At the HSE06 level, interstitial O near the interface of SiO2 on 4H-SiC(1-100) (1.8 Å into the 4H-SiC from interface 2, bonded to 1 C + 1 Si at charge +2, bonded to 3 Si at charge -2) (remark: one site in one model; one charge is only metastable; includes a wider rearrangement of the stack; the defect moves or rebonds away from this site; this method missed its lab check) shows a thermodynamic transition level ε(+2/0) relative to the 4H-SiC valence band maximum of -0.49 eV, a thermodynamic charge-transition level ε(+2/0) below the conduction-band minimum of 4H-SiC of 3.63 eV, a Fermi level above the amorphous SiO₂ VBM at which charge states +2 and 0 have equal formation energy of 2.00 eV, a trap level (+2/0) below E_C of a-SiO₂ of 5.47 eV, a thermodynamic transition level ε(+1/0) relative to the 4H-SiC valence band maximum of -0.51 eV and a thermodynamic charge-transition level ε(+1/0) below the conduction-band minimum of 4H-SiC of 3.64 eV.